Calculated properties

Pb2AlTaO6 (space group Fm-3m, no. 225), pressure: 3 GPa by hybrid DFT (HSE06) → volume 11.9 Å³/atom